Q: What does transition-state theory on ωB97M-V//r2SCAN+rVV10 give for bis(ethylcyclopentadienyl)ruthenium adsorbed on a full inhibitor layer of butyl(dimethylamino)dimethylsilane (bound by SiMe2(nBu)(NMe2) + H* → SiC6H15* + C2H7N; 2.1 per nm²), less one molecule per cell, on OH-terminated amorphous SiO$_{2}$ (4.1 OH nm⁻²) (1.45 nm² periodic slab model) (remark: not checked against measurements; one patch of a glass that a learned potential made; the slab has a lower form; with estimated vibrations)?
A: The Arrhenius activation energy of molecular desorption (250 °C) is 1.13 eV, the log10 of the rate constant of molecular desorption in s⁻¹ (150 °C) is 4.8, the log10 of the rate constant of molecular desorption in s⁻¹ (250 °C) is 7.4 and the log10 of the rate constant of molecular desorption in s⁻¹ (350 °C) is 9.1.